Computed values

formula  symmetry  case  method  remark  result
α-cristobalite SiO2(101) with 4.9 single silanols per nm²  -  band of the torsion of OH bonded to Si (one mode per cell) at the reacting site after the step Hf-O-H* + ZnEt2 → Hf-O-ZnEt* + C2H6 (earlier: HfCl4 binds at O-H and loses Cl as HCl, then H2O replaces the grafted group's Cl with OH, releasing HCl (three times)), 1.6 nm² cell  DFT (PBEsol)  such values missed their lab check in r2SCAN+rVV10; another conformer than in r2SCAN+rVV10; the product may have lower forms  harmonic wavenumber 934 cm-1
RhSi (rhodium silicide)  Pnma  calcium diffusion via vacancies, Si-site species + V_Si pair, cell setting with b < a < c  RPBE on r2SCAN geometries  not checked against measurements; the host rearranges differently round the pair and the lone vacancy  solute-vacancy binding energy (positive if they attract) 1.18 eV
defect complex V_O + 2 H near the heterointerface of an amorphous Al<sub>2</sub>O<sub>3</sub> film on amorphous SiO<sub>2</sub>  -  at a depth of 0.5 Å in amorphous SiO<sub>2</sub> from interface 1  HISS  one site in one model; includes a wider rearrangement of the stack; not checked against measurements  passivation reaction energy (negative if exothermic) exchanging atoms with H2 molecules (Fermi level at mid-gap of amorphous Al2O3) -0.89 eV
vapor-phase conversion of GaH(C<sub>2</sub>H<sub>5</sub>)<sub>2</sub> and AlH<sub>3</sub> into GaH<sub>2</sub>(C<sub>2</sub>H<sub>5</sub>) and AlH<sub>2</sub>(C<sub>2</sub>H<sub>5</sub>) by exchange of ligands  -  -  ωB97M-V//ωB97X-D3(BJ)  not checked against measurements  reaction enthalpy at 298 K -9.3 kJ/mol; Gibbs energy of reaction at 100 °C and 1 bar -20.1 kJ/mol; Gibbs energy of reaction at 200 °C and 1 bar -23.5 kJ/mol; Gibbs energy of reaction at 300 °C and 1 bar -27.0 kJ/mol; Gibbs energy of reaction at 400 °C and 1 bar -30.6 kJ/mol
reaction RhCp(CO)2* → RhCp(CO)* + CO* on Rh(211) precovered with 7.9 O per nm²  -  A = 1.78 nm²  r2SCAN+rVV10//rev-vdW-DF2  the same calculation in rev-vdW-DF2 missed its lab check on clean surfaces' barriers; the barrier may be too high, as the path starts above the reactants' lowest state; the layer rearranges into a higher form than its reference, and a lower one may exist; the slab's lower magnetic state isn't used  energy of the transition state relative to the gas-phase reactant -2.22 eV; energy of the transition state less that on the clean surface, both relative to the gas 2.98 eV
4H-silicon carbide  -  complex of a silicon-on-carbon antisite defect and a substitutional titanium impurity at the silicon site, 4H polytype, charge +3, Cs symmetry, local vibrational mode: the highest of 6, in a phonon gap  DFT (r2SCAN)  its lab check passed, but had no case like this; the ground state's spin is unsure  harmonic wavenumber 720 cm-1; harmonic wavenumber (³⁰Si in place of ²⁸Si at the defect's Si) 717 cm-1; harmonic wavenumber (¹³C in place of ¹²C at a C 1.93 Å from the defect's Si) 707 cm-1
Fe on Mo's site beside a vacancy of Se in free-standing monolayer 2H-MoSe2  -  -  hybrid DFT (HSE06)  a charge is only barely stable  most stable charge with Fermi level in mid gap 0.00 e; highest stable charge 1 e; lowest stable charge -2 e
m-HfO<sub>2</sub>(001)/a-SiO<sub>2</sub> heterostructure  -  O atom (bonded to 1 H at 0.96 Å, 1 Si at 1.69 Å and 1 Hf at 2.40 Å; bonded to the added H; 1.0 Å into the amorphous SiO2 from the interface) at an O vacancy with added 2 H (charge +4; 0.5 Å into the amorphous SiO2 from the interface) in a stack  PBEsol ΔSCF on HSE06 geometries  atoms' shifts narrowly missed their lab check; one small model of the interface; atoms move off their sites; the passivant doesn't stay bonded at the defect  core-level O 1s binding-energy shift (relative to the same atom without the defect) 4.10 eV; initial-state part of the O 1s shift (relative to the same atom without the defect) 3.32 eV; final-state (screening) part of the O 1s shift (relative to the same atom without the defect) 0.78 eV